DFT results

Si4BiAs5 (P-3m1, No. 164) was studied in DFT-HSE06, where its calculated least direct gap equals 0.91 eV.

Within r2SCAN+U, K2Li3Mn3O8 (C2) is found to have a calculated least direct gap of 0.77 eV.

Within DFT-r2SCAN, LiSiBO4 (Pc, No. 7) is found to have a calculated least direct gap of 7.26 eV.

Within r2SCAN+U+rVV10, Fr7Fe2Cl11 (C2/m, No. 12) is found to have a calculated least direct gap of 3.30 eV.

Cs3TaSnP4 (Cmm2, No. 35) was studied in DFT-HSE06, where its calculated least direct gap equals 1.61 eV.

BiCdO2Cl (P21/m) was studied in DFT-HSE06, where its calculated least direct gap equals 4.29 eV, its calculated band gap with spin-orbit coupling equals 3.87 eV, its density equals 6.60 g/cm³ and its energy above competing phases equals -49 meV/atom.

Within DFT-HSE06, TlLuS2 (P63/mmc, No. 194) is found to have a calculated least direct gap of 3.05 eV and a density of 7.27 g/cm³.

Within DFT-HSE06, TlBa3InO5Cl2 (I4mm, No. 107) is found to have a calculated least direct gap of 2.57 eV.

Li2ZrN2 (P-3m1, No. 164) was studied in DFT-HSE06, where its calculated least direct gap equals 3.52 eV.

Cu6TaNbS8 (F-43m, No. 216) was studied in DFT-HSE06, where its calculated least direct gap equals 2.91 eV.

Within DFT-r2SCAN, Gd2Pd2O5 (P42/m, No. 84) is found to have a calculated least direct gap of 1.69 eV.

cubic double perovskite Cs2BiInBr6 was studied in DFT-HSE06, where its calculated least direct gap equals 1.02 eV.

CsRbTc2Cl6 (Fm-3m) was studied in DFT-HSE06, where its calculated least direct gap equals 2.98 eV.

CsKMg2F6 (Fm-3m, No. 225) was studied in DFT-HSE06, where its calculated least direct gap equals 8.81 eV, its density equals 3.98 g/cm³ and its energy above competing phases equals 48 meV/atom.

BaSb (P-62m, No. 189) was studied in DFT-HSE06, where its calculated least direct gap equals 1.16 eV.

Within DFT-HSE06, K2LiPS4 (P-42m) is found to have a calculated least direct gap of 3.89 eV and a density of 1.15 g/cm³.

Cs3PaO4 (Pmmm, No. 47) was studied in DFT-HSE06, where its calculated least direct gap equals 2.51 eV.

Ag3BiSe3 (R3c, No. 161) was studied in DFT-HSE06, where its calculated least direct gap equals 1.68 eV.

Within DFT-r2SCAN, Sr2TeBr2 (P-3m1, No. 164) is found to have a calculated least direct gap of 3.75 eV.

Ga2HfTe4 (P63/mmc, No. 194) was studied in DFT-HSE06, where its calculated least direct gap equals 1.27 eV.

Within DFT-HSE06, double perovskite Ba2InSbO6 is found to have a calculated least direct gap of 2.74 eV.

Within HSEsol, Rb2PtAs2 (Cmcm, No. 63) is found to have a calculated least direct gap of 1.26 eV, a calculated band gap with spin-orbit coupling of 1.21 eV, a density of 5.72 g/cm³ and an energy above competing phases of -40 meV/atom.

Within DFT-HSE06, TiSbI3Cl4 (P63mc, No. 186) is found to have a calculated least direct gap of 2.40 eV.

As measured, Zn2P2S6 (C2/m) has a density of 3.207 g/cm³ (monoclinic, calculated from lattice parameters, X-ray). Within r2SCANh, Zn2P2S6 (C2/m, No. 12) is found to have a calculated least direct gap of 3.60 eV, a density of 3.08 g/cm³ and an energy above competing phases of 9 meV/atom.